Computed values

With r²SCAN, we obtain for SrPtRuO6 (space group P312, no. 149) (at 300 K) (remark: metallic, and in good metals electrons carry most of the heat; the lattice part leaves out scattering by electrons, so may be too high) a lattice thermal conductivity of 5.6 W/(m K), an isotopically pure lattice thermal conductivity of 5.6 W/(m K), a lattice thermal conductivity in 100 nm grains of 4.1 W/(m K), a lattice thermal diffusivity of 2.4 mm²/s, an isochoric heat capacity of 2.30 MJ/(m³ K) and a heat capacity weighted anharmonic linewidth percent of frequency of 1.7. With r2SCAN+rVV10, we obtain for Ba2GeSe2S2 (space group P21/m, no. 11) (at 300 K) a lattice thermal conductivity of 1.3 W/(m K), an isotopically pure lattice thermal conductivity of 1.3 W/(m K), a lattice thermal conductivity in 100 nm grains of 0.99 W/(m K), a lattice thermal diffusivity of 0.95 mm²/s, an isochoric heat capacity of 1.34 MJ/(m³ K) and a heat capacity weighted anharmonic linewidth percent of frequency of 2.5. With r²SCAN, we obtain for BaCaTi2O6 (space group Amm2, no. 38) (at 600 K) a lattice thermal conductivity (a) of 3.7 W/(m K), a lattice thermal conductivity (b) of 3.0 W/(m K) and a lattice thermal conductivity (c) of 2.4 W/(m K). Calculations on LiAlP2S6 (space group C2/c, no. 15) (at 300 K) with r2SCAN+rVV10 yield a lattice thermal conductivity of 4.1 W/(m K), an isotopically pure lattice thermal conductivity of 4.2 W/(m K), a lattice thermal conductivity in 100 nm grains of 3.0 W/(m K), a lattice thermal diffusivity of 2.5 mm²/s, an isochoric heat capacity of 1.69 MJ/(m³ K) and a heat capacity weighted anharmonic linewidth percent of frequency of 2.8. Calculations on LiGe2N3 (space group Cmc21, no. 36) (at 300 K) with r²SCAN yield a lattice thermal conductivity of 53 W/(m K), an isotopically pure lattice thermal conductivity of 59 W/(m K), a lattice thermal conductivity in 100 nm grains of 20 W/(m K), a lattice thermal diffusivity of 21 mm²/s, an isochoric heat capacity of 2.52 MJ/(m³ K) and a heat capacity weighted anharmonic linewidth percent of frequency of 0.44. Calculations on RhPS (space group P213, no. 198) (at 300 K) with r²SCAN yield a lattice thermal conductivity of 43 W/(m K), an isotopically pure lattice thermal conductivity of 43 W/(m K), a lattice thermal conductivity in 100 nm grains of 17 W/(m K), a lattice thermal diffusivity of 19 mm²/s, an isochoric heat capacity of 2.27 MJ/(m³ K) and a heat capacity weighted anharmonic linewidth percent of frequency of 0.24. Calculations on CuMn2CrO6 (space group P1, no. 1) (at 300 K) with r2SCAN+U yield a lattice thermal conductivity (a) of 13 W/(m K), a lattice thermal conductivity (b) of 13 W/(m K) and a lattice thermal conductivity (c) of 13 W/(m K). Calculations on In7AlSb8 (space group F-43m) (at 300 K) with r2SCAN+rVV10 yield a lattice thermal conductivity of 11 W/(m K), an isotopically pure lattice thermal conductivity of 11 W/(m K), a lattice thermal conductivity in 100 nm grains of 4.0 W/(m K), a lattice thermal diffusivity of 9.5 mm²/s, an isochoric heat capacity of 1.17 MJ/(m³ K) and a heat capacity weighted anharmonic linewidth percent of frequency of 0.87. With r²SCAN, we obtain for perovskite cesium calcium hydride (at 300 K) a lattice thermal conductivity of 6.9 W/(m K), an isotopically pure lattice thermal conductivity of 7.5 W/(m K), a lattice thermal conductivity in 100 nm grains of 4.7 W/(m K), a lattice thermal diffusivity of 5.0 mm²/s, an isochoric heat capacity of 1.38 MJ/(m³ K) and a heat capacity weighted anharmonic linewidth percent of frequency of 4.9. With r²SCAN, we obtain for CaAlO(BO3) (space group Ccc2, no. 37) (at 300 K) a lattice thermal conductivity of 3.7 W/(m K), an isotopically pure lattice thermal conductivity of 3.8 W/(m K), a lattice thermal conductivity in 100 nm grains of 2.8 W/(m K), a lattice thermal diffusivity of 1.8 mm²/s, an isochoric heat capacity of 2.05 MJ/(m³ K) and a heat capacity weighted anharmonic linewidth percent of frequency of 2.1. Calculations on Ag2MgTiS4 (space group I-4) (at 300 K) with r²SCAN yield a lattice thermal conductivity of 0.64 W/(m K), an isotopically pure lattice thermal conductivity of 0.65 W/(m K), a lattice thermal conductivity in 100 nm grains of 0.54 W/(m K), a lattice thermal diffusivity of 0.39 mm²/s, an isochoric heat capacity of 1.65 MJ/(m³ K) and a heat capacity weighted anharmonic linewidth percent of frequency of 6.9. Calculations on Co2Te3O8 (space group C2/c, no. 15) (at 600 K) with r2SCAN+U yield a lattice thermal conductivity (a) of 1.6 W/(m K), a lattice thermal conductivity (b) of 1.4 W/(m K) and a lattice thermal conductivity (c) of 1.7 W/(m K). With r²SCAN, we obtain for PbTi2O6 (space group C2/m, no. 12) (at 600 K) a lattice thermal conductivity (a) of 2.7 W/(m K), a lattice thermal conductivity (b) of 4.2 W/(m K) and a lattice thermal conductivity (c) of 2.8 W/(m K). Calculations on Cu2MnInS4 (space group I-42m) (at 300 K) with r²SCAN (remark: metallic, and in good metals electrons carry most of the heat; the lattice part leaves out scattering by electrons, so may be too high) yield a lattice thermal conductivity (a) of 12 W/(m K), a lattice thermal conductivity (b) of 12 W/(m K) and a lattice thermal conductivity (c) of 10 W/(m K). Calculations on Ca2InRuO6 (space group P21/c, no. 14) (at 300 K) with r²SCAN yield a lattice thermal conductivity of 4.9 W/(m K), an isotopically pure lattice thermal conductivity of 5.0 W/(m K), a lattice thermal conductivity in 100 nm grains of 3.5 W/(m K), a lattice thermal diffusivity of 1.8 mm²/s, an isochoric heat capacity of 2.71 MJ/(m³ K) and a heat capacity weighted anharmonic linewidth percent of frequency of 2.3. Calculations on Y2ZnO4 (space group C2/m, no. 12) (at 300 K) with r²SCAN yield a lattice thermal conductivity of 2.1 W/(m K), an isotopically pure lattice thermal conductivity of 2.1 W/(m K), a lattice thermal conductivity in 100 nm grains of 1.7 W/(m K), a lattice thermal diffusivity of 0.89 mm²/s, an isochoric heat capacity of 2.38 MJ/(m³ K) and a heat capacity weighted anharmonic linewidth percent of frequency of 7.5.